Computed values

Crystal	System	Method	Remark	Result
wurtzite ZnO	Sn_Zn-Ag_Zn pair, charge +2, spin 1/2, about C1 symmetry, nucleus: O with 3 Zn at 1.98 Å and 1 Ag at 2.15 Å, 2.15 Å from the atom with the most spin	PBEsol on HSE06 geometries	-	isotropic ¹⁷O HFCC -28.3 MHz; anisotropic ¹⁷O hyperfine coupling constant b (A∥ = a + 2b) -28.6 MHz; electric quadrupole interaction constant eQV_zz/h of O-17 -2.88 MHz; net spin within the atom's Voronoi cell 0.180 electrons
adsorbate-free Rh(111)	band of the rock of CH3 bonded to two Rh (the lower in wavenumber of 2 such; one mode per cell) at the reacting site after the step AlMe3 → AlMe2* + Me*, in-plane cell area of 1.0 nm²	rev-vdW-DF2	not checked against measurements; the product may have lower forms	infrared intensity per cell for polarization perpendicular to the surface 4.1 km/mol